Computed values

r2SCAN+D3(BJ) gives GaAlAsSb (Cm, #8) a density of electronic states g(E) within roughly 0.2 eV on either side of the Fermi level of 0.328 states/eV per atom and a mean Fermi velocity ⟨vF⟩ of 10.07 10⁵ m/s. HSE predicts that the (111) surface of Mg2Rh6C (Fm-3m, #225) (18.1-Å-thick slab) (remark: doubtful: it includes the strain energy of another functional's geometry) has a surface energy of 1.9 J/m2. MACE-MPA-0 (machine-learned potential) gives MnPt7Ge2 (I4/mmm, #139) an elastic stiffness c44 of 63.97 GPa, a VRH Poisson's ratio of 0.369, a speed of sound (longitudinal, polycrystalline) of 3.982 km/s, a polycrystalline transverse sound velocity of 1.817 km/s and a θD from elastic constants of 241.0 K. HSE gives chromium incorporated on the vanadium sublattice (Cr_V) in Ca2VO3 (C2/m, #12) (substituted fraction x = 1/8) an a-axis lattice constant of 5.653 angstrom, a cell parameter along the b axis of 3.310 angstrom, a c-axis length of 7.886 angstrom, an average distance from the dopant site to its 6 nearest neighbors of 2.232 angstrom and a lattice volume change on a per-atom basis of 0.293 %. HSE12s gives Ru2NiCuAl4 (I4mm, #107) a calculated band gap Eg of 0.0 eV. evGW0@r2SCAN predicts that a neutral indium vacancy (V_In) (site 3 of 3) in ordered In0.5Al0.5N (Cm, #8) (periodic cell with 32 atoms) has a calculated max. energy gap near EF of 1.262 eV and a calculated HOMO-LUMO gap of 1.262 eV. Measurements on In0.5Al0.5N (alloy, wurtzite, P63mc) find an optical gap of 2.56 eV (film, sputtered on sapphire, degenerate n-type 10^20-10^21 cm-3, Burstein-Moss shifted). r²SCAN gives YCuOSe (P4/nmm, #129) a cell volume per atom of 16 Å³/atom. LDA gives the (10-10) surface of Mn2Fe3Al4 (P-3m1, #164) (14.1-Å-thick slab) (remark: doubtful: it includes the strain energy of another functional's geometry) a surface energy of 2.7 J/m2. PET-OMAD-S (machine-learned potential) gives PbSn4STe4 (I4/mmm, #139) a ΔEf of -0.3 eV per atom. HSE gives a (11-20) slab of ordered Cs0.8K0.2H (around 9 Å in thickness, indices relative to the ordered structure's axes) an EA of 0.7 eV. r2SCAN+D3(BJ) gives a two-dimensional (2D) nanosheet of InGa2TeSe2 (Cm, #8) (1-layer) (remark: doubtful) an EA of 3.8 eV. PET-OMat-S (machine-learned potential) predicts that the (100) surface of Pt2NiCu3 (C2/m, #12) (11.7-Å-thick slab) has a surface energy of 1.9 J/m2. HSE12s predicts that the (11-20) surface of HgZn3STe3 (P3m1, #156) (6.4-Å-thick slab) has a calculated band gap Eg of 2.5 eV. r²SCAN gives the (100) surface of LaPd2Ga2 (P4/nmm, #129) (4.4-Å-thick slab) (remark: doubtful) a density of electronic states g(E) within roughly 0.2 eV on either side of the Fermi level of 0.618 states/eV per atom. BEEF-vdW predicts that Ni substituting for Co in a sheet of AuCoF6 (1 in 4) has an EA of 7.9 eV. HSE gives the (001) surface of YScIr (Pnma, #62) (8.6-Å-thick slab) a work function Φ of 2.9 eV. r²SCAN gives a neutral silicon vacancy (V_Si) (site 6 of 6) in Sn3Si11 (I-4m2, #119) (28-site supercell, μ_Sn at the Sn-rich limit) a formation energy of 3.8 eV. r2SCAN+D3(BJ)-ATM+SOC gives a neutral platinum vacancy (V_Pt) (site 1 of 3) in IrPt3Ge4 (Pm, #6) (periodic cell with 32 atoms) a density of electronic states g(E) within roughly 0.4 eV on either side of the Fermi level of 0.263 states/eV per atom. r²SCAN predicts that Ag4Al3 (R-3m, #166) has a cell volume per atom of 17 Å³/atom. HSE predicts that the (11-20) surface of Rb2O (R-3m) (4.2 Å film) (remark: doubtful: the cells may differ in a second way, such as a distortion that only some of them made, so their differences needn't come from the stated change) has a calculated minimum vertical band gap of 1.117 eV. HISS gives HfVS2Se2 (Pm, #6) a calculated band gap Eg of 0.0 eV. vdW-DF2 predicts that the (100) surface of ScZrIn (I4mm, #107) (4.9-Å-thick slab) (remark: doubtful: it includes the strain energy of another functional's geometry) has a surface energy of 1.2 J/m2. GGA-PBEsol predicts that Sn4MgZnO6 (Pm, #6) has a cell volume per atom of 18 Å³/atom. optB88-vdW gives MgLi2SiSe4 (I-42m) a ΔEf of -1.1 eV per atom. SevenNet-0 (machine-learned potential) gives Fe5Co (P-1, #2) a VRH shear modulus G of 38.69 GPa, a polycrystalline Young's modulus (Hill) of 105.9 GPa, a VRH Poisson's ratio of 0.369, a speed of sound (longitudinal, polycrystalline) of 4.773 km/s, a polycrystalline transverse sound velocity of 2.175 km/s and a θD from elastic constants of 323.9 K. GGA-PBEsol predicts that sulfur incorporated on the bromine sublattice (S_Br) (site 2 of 2) in Cs4HClBr2 (P2/m, #10) (substituted fraction x = 1/8) has a substitution energy E_sub of 3.0 eV. vdW-DF-cx predicts that the (100) surface of CaRhPtGa2 (P4/nmm) (8.5 Å film) has a density of electronic states g(E) within roughly 0.2 eV on either side of the Fermi level of 0.405 states/eV per atom. MS0 gives YPdAu4 (R3m, #160) a density of electronic states g(E) within roughly 0.4 eV on either side of the Fermi level of 0.416 states/eV per atom. AM05 predicts that a neutral Y vacancy in Mg2YSnN (P4/mmm) (30-atom cell) has a density of electronic states g(E) within roughly 0.4 eV on either side of the Fermi level of 0.306 states/eV per atom. GGA-PBEsol predicts that H2MnPCO6 (C2/m, #12) has a calculated max. energy gap near EF of 1.391 eV and a calculated HOMO-LUMO gap of 1.391 eV. r2SCAN+SOC predicts that cadmium incorporated on the tin sublattice (Cd_Sn) in Sc6AlSn (P4/mmm, #123) (substituted fraction x = 1/4) has a density of electronic states g(E) within roughly 0.4 eV on either side of the Fermi level of 1.377 states/eV per atom. SOGGA gives the (100) surface of Mg2ScZn (I4/mmm, #139) (6.8-Å-thick slab) (remark: doubtful: it includes the strain energy of another functional's geometry) a surface energy of 1.2 J/m2.